At the r²SCAN level, Ca2BiO4 [Pbam] shows a density of states at the Fermi level of 0.31 per eV per atom.